Calculated properties

- La3YPt8 (Cm), Hf substituting for La (next to 4 La and 12 Pt), 1 in 9: r2SCAN+SOC (remark: doubtful: it includes the strain energy of another functional's geometry) substitution energy E_sub 1.63 eV
- Pt5Cu2Ga (Pbam, No. 55), Pd_{Cu}, 1/8 substitution: SOGGA (remark: doubtful: it includes the strain energy of another functional's geometry) substitution energy E_sub 0.23 eV
- Ag2HgSnSe2Te2 (C2, No. 5), Pb_{Ag}, 1/8 substitution: HSE (remark: doubtful: it includes the strain energy of another functional's geometry) substitution energy E_sub 0.53 eV
- LiMgH3 (R-3, No. 148), Zn_{Li}, 1/8 substitution: WC (remark: doubtful: it includes the strain energy of another functional's geometry) substitution energy E_sub 2.80 eV
- La2ScRh4Si3 (C222), Cu substituting for Rh (site 2 of 3), 1 in 12: PET-OMAD-S (machine-learned potential) substitution energy E_sub 1.66 eV
- PbSnSeTe (R-3m, No. 166), Sb_{Te} (next to 6 Pb), 1/8 substitution: r²SCAN (remark: doubtful) substitution energy E_sub 1.19 eV
- Ti3SiO (Cmcm), As substituting for Si, 1 in 6: MACE-MPA-0 (machine-learned potential) substitution energy E_sub -0.20 eV
- Cs3PtO4 (I4/mmm), Se substituting for O, 1 in 16: DFT-LDA (remark: doubtful: it includes the strain energy of another functional's geometry) substitution energy E_sub 2.73 eV
- CdAl4Sb4S (Cm), P substituting for Sb (site 2 of 4), 1 in 12: HSE substitution energy E_sub -0.56 eV
- In2GaP3 (P21, No. 4), Cd_{In} (site 2 of 2), 1/8 substitution: GGA-PBEsol substitution energy E_sub 0.91 eV
- half-Heusler HfRhAs, Sc_{Hf}, 1/8 substitution: DFT-LDA substitution energy E_sub 0.04 eV
- MgNb4O10 (P1, No. 1), Ti_{Nb} (site 4 of 4), 1/8 substitution: PET-OMAD-S (machine-learned potential) substitution energy E_sub -1.32 eV
- La2Ir3AgSb4 (P-4m2), Pt substituting for Ir (4-fold site), 1 in 12: HSE (remark: doubtful: it includes the strain energy of another functional's geometry) substitution energy E_sub -1.19 eV
- In5P2As3 (C2), Te substituting for P, 1 in 6: r2SCAN+SOC substitution energy E_sub 0.77 eV
- In3GaAl2Sb6 (P2, No. 3), Si_{Al}, 1/4 substitution: r²SCAN (remark: doubtful) substitution energy E_sub 1.65 eV
- TaIr2Cu (P4/mmm), Hf substituting for Ta, 1 in 8: PET-MAD-S 1.6 (machine-learned potential) substitution energy E_sub -1.07 eV